| Formula | Space group | System | Functional | Remark | Result |
|---|---|---|---|---|---|
| Cu-Al-Ga compound Cu6AlGa | Pmm2 | - | GGA-PBEsol | - | longest distance from Cu to its first shell of neighbours 2.589 Å |
| Au-Co-In compound AuCoIn | P63/mmc | - | revPBE | - | density of states within about 0.2 eV of the Fermi level 0.970 states/eV per atom; spin polarisation near the Fermi level -54.86 %; largest spin moment on one atom 0.903 μB |
| Nb5Hf3C2N6 | Amm2 | biaxial ε_∥ = +1%, (001) plane | r2SCAN meta-GGA | doubtful | energy relative to the unstrained cell 3.754 meV/atom |
| lanthanum scandium tantalum oxide LaScTa2O8 | Cm | uniaxially strained by +1% along [100] | GGA-PBEsol | doubtful | hole mass (harmonic mean over directions) 4.610 m_e |